First-principles data

Cr2Hf2C3 (R3m), +1% biaxial strain in the (10-10) plane by PET-OMat-S (machine-learned potential) -> volume 11.7 Å^3/atom